Task: estimate the r²SCAN+rVV10 result for a zero-bias junction of w-GaN(0001) with N-terminated TaN(111) on both sides (8 cation planes thick, rock-salt TaN strained to fit the film, abrupt single-domain model, at the interface that the polarization points away from) (remark: not checked against measurements; an electrode reconstructed).
Answer: areal density of contacts from the film's N to the electrode's Ta 11.4 per nm², shortest length of contacts from the film's N to the electrode's Ta 2.21 Å, mean length of contacts from the film's N to the electrode's Ta 2.21 Å, areal density of contacts from the film's Ga to the electrode's Ta 34.2 per nm², shortest length of contacts from the film's Ga to the electrode's Ta 3.40 Å and mean length of contacts from the film's Ga to the electrode's Ta 3.40 Å

Q: What does r²SCAN+rVV10 give for the Ta(111)/wz-AlN(0001)/Ta(111) heterostructure under short-circuit conditions (8 cation planes thick, bcc Ta strained to fit the film, abrupt single-domain model, at the interface that the polarization points away from) (remark: not checked against measurements; an electrode reconstructed)?
A: The areal density of contacts from the film's N to the electrode's Ta is 10.3 per nm², the shortest length of contacts from the film's N to the electrode's Ta is 2.03 Å, the mean length of contacts from the film's N to the electrode's Ta is 2.12 Å, the areal density of contacts from the film's Al to the electrode's Ta is 25.7 per nm², the shortest length of contacts from the film's Al to the electrode's Ta is 2.90 Å and the mean length of contacts from the film's Al to the electrode's Ta is 3.16 Å.